## RuRbBrCl6 in P1, No. 1
r2SCAN+rVV10 results
Ru quadrupolar coupling constant C_Q (absolute value): 149 MHz
max. NQR freq. (Ru): 44.5 MHz
EFG V_zz (Br): 118 ×10²¹ V/m²
Br-site field-gradient asymmetry parameter: 0.05
Br quadrupolar coupling constant C_Q (absolute value): 880 MHz
max. NQR freq. (Br): 440 MHz